{"compound": "Ca2InBi3", "space_group": "C2/c", "method": "r2SCAN+rVV10", "worst-axis resistivity scaling figure of merit ρ0 × λ [×10⁻¹⁶ Ω m²]": 42.8}
{"compound": "BaCa3Rh", "space_group": "Imm2", "method": "DFT (r2SCAN)", "worst-axis resistivity scaling figure of merit ρ0 × λ [×10⁻¹⁶ Ω m²]": 46.1}
{"compound": "BaYbPBr", "space_group": "R3m, no. 160", "method": "r2SCAN+rVV10", "worst-axis resistivity scaling figure of merit ρ0 × λ [×10⁻¹⁶ Ω m²]": 124, "spin polarization P of the electric current [%]": 30}
{"compound": "Sc4TiAl", "space_group": "Cmmm, no. 65", "method": "DFT (r2SCAN)", "worst-axis resistivity scaling figure of merit ρ0 × λ [×10⁻¹⁶ Ω m²]": 43.0}
{"compound": "FeCo4Pt3", "space_group": "Immm, no. 71", "method": "DFT (r2SCAN)", "worst-axis resistivity scaling figure of merit ρ0 × λ [×10⁻¹⁶ Ω m²]": 17.0, "spin polarization P of the electric current [%]": 51}
{"compound": "Mg2Al17", "space_group": "R-3m, no. 166", "method": "DFT (r2SCAN)", "worst-axis resistivity scaling figure of merit ρ0 × λ [×10⁻¹⁶ Ω m²]": 9.60}
{"compound": "NiPt4Cu4", "space_group": "I4/mmm", "method": "DFT (r2SCAN)", "worst-axis resistivity scaling figure of merit ρ0 × λ [×10⁻¹⁶ Ω m²]": 12.5}
{"compound": "CaZn2Al6", "space_group": "P4/mmm", "method": "DFT (r2SCAN)", "worst-axis resistivity scaling figure of merit ρ0 × λ [×10⁻¹⁶ Ω m²]": 22.8}
{"compound": "AuIn8Sn2", "space_group": "C2/m, no. 12", "method": "DFT (r2SCAN)", "worst-axis resistivity scaling figure of merit ρ0 × λ [×10⁻¹⁶ Ω m²]": 17.2}
{"compound": "Ca5Ag2Si2", "space_group": "Cmce, no. 64", "method": "DFT (r2SCAN)", "worst-axis resistivity scaling figure of merit ρ0 × λ [×10⁻¹⁶ Ω m²]": 41.3}
{"compound": "CaCuGaGe2", "space_group": "I-4m2, no. 119", "method": "DFT (r2SCAN)", "worst-axis resistivity scaling figure of merit ρ0 × λ [×10⁻¹⁶ Ω m²]": 33.2}
{"compound": "Hf6ZnIn5", "space_group": "Cmmm, no. 65", "method": "DFT (r2SCAN)", "worst-axis resistivity scaling figure of merit ρ0 × λ [×10⁻¹⁶ Ω m²]": 18.6}
{"compound": "BaCaN", "space_group": "R3m, no. 160", "method": "r2SCAN+rVV10", "worst-axis resistivity scaling figure of merit ρ0 × λ [×10⁻¹⁶ Ω m²]": 202}
{"compound": "CaAuSi", "space_group": "C2/m", "method": "DFT (r2SCAN)", "worst-axis resistivity scaling figure of merit ρ0 × λ [×10⁻¹⁶ Ω m²]": 29.3}
{"compound": "Y5Pt2In4", "space_group": "Pbam, no. 55", "method": "DFT (r2SCAN)", "worst-axis resistivity scaling figure of merit ρ0 × λ [×10⁻¹⁶ Ω m²]": 50.6}
{"compound": "Y3Co2Ga", "space_group": "P4/mmm", "method": "DFT (r2SCAN)", "worst-axis resistivity scaling figure of merit ρ0 × λ [×10⁻¹⁶ Ω m²]": 189}
{"compound": "FrZn2F6", "space_group": "P-31m, no. 162", "method": "DFT (r2SCAN)", "worst-axis resistivity scaling figure of merit ρ0 × λ [×10⁻¹⁶ Ω m²]": 672, "spin polarization P of the electric current [%]": -100}
{"compound": "HfNb2As", "space_group": "Cmcm", "method": "DFT (r2SCAN)", "worst-axis resistivity scaling figure of merit ρ0 × λ [×10⁻¹⁶ Ω m²]": 18.4}
{"compound": "Sc4Ru2Cu", "space_group": "R-3m, no. 166", "method": "DFT (r2SCAN)", "worst-axis resistivity scaling figure of merit ρ0 × λ [×10⁻¹⁶ Ω m²]": 18.9}
{"compound": "Y8As3Te4Se", "space_group": "R-3m, no. 166", "method": "r2SCAN+rVV10", "worst-axis resistivity scaling figure of merit ρ0 × λ [×10⁻¹⁶ Ω m²]": 42.8}
{"compound": "Pd2PtSn", "space_group": "P4/mmm, no. 123", "method": "DFT (r2SCAN)", "worst-axis resistivity scaling figure of merit ρ0 × λ [×10⁻¹⁶ Ω m²]": 56.3}
{"compound": "Y2V4Al3C3", "space_group": "C2/c, no. 15", "method": "DFT (r2SCAN)", "worst-axis resistivity scaling figure of merit ρ0 × λ [×10⁻¹⁶ Ω m²]": 30.6}
{"compound": "Pd8Pt2Sn", "space_group": "C2/m, no. 12", "method": "DFT (r2SCAN)", "worst-axis resistivity scaling figure of merit ρ0 × λ [×10⁻¹⁶ Ω m²]": 13.1}
{"compound": "Hf2ZrPtAu2Al3", "space_group": "Amm2", "method": "DFT (r2SCAN)", "worst-axis resistivity scaling figure of merit ρ0 × λ [×10⁻¹⁶ Ω m²]": 44.2}
{"compound": "Ca2LaGaN", "space_group": "P4/mmm, no. 123", "method": "DFT (r2SCAN)", "worst-axis resistivity scaling figure of merit ρ0 × λ [×10⁻¹⁶ Ω m²]": 37.2}
{"compound": "SrCuAgSi2", "space_group": "I-4m2", "method": "DFT (r2SCAN)", "worst-axis resistivity scaling figure of merit ρ0 × λ [×10⁻¹⁶ Ω m²]": 15.8}
{"compound": "Ba2In3Al4Sn", "space_group": "P-4m2, no. 115", "method": "DFT (r2SCAN)", "worst-axis resistivity scaling figure of merit ρ0 × λ [×10⁻¹⁶ Ω m²]": 116}
{"compound": "ordered Sc3SiTe1.5Se0.5", "space_group": "C2/m, no. 12", "method": "DFT (r2SCAN)", "worst-axis resistivity scaling figure of merit ρ0 × λ [×10⁻¹⁶ Ω m²]": 38.7}
{"compound": "La2Co", "space_group": "C2/m, no. 12", "method": "r2SCAN+rVV10", "worst-axis resistivity scaling figure of merit ρ0 × λ [×10⁻¹⁶ Ω m²]": 52.8}
{"compound": "Mg2AgGa2", "space_group": "C2/m, no. 12", "method": "DFT (r2SCAN)", "worst-axis resistivity scaling figure of merit ρ0 × λ [×10⁻¹⁶ Ω m²]": 16.0}
{"compound": "Ba2GaBi4", "space_group": "I4/mmm, no. 139", "method": "r2SCAN+rVV10", "worst-axis resistivity scaling figure of merit ρ0 × λ [×10⁻¹⁶ Ω m²]": 83.9}
{"compound": "La2Pt4AuSb3", "space_group": "P-4m2, no. 115", "method": "DFT (r2SCAN)", "worst-axis resistivity scaling figure of merit ρ0 × λ [×10⁻¹⁶ Ω m²]": 60.2}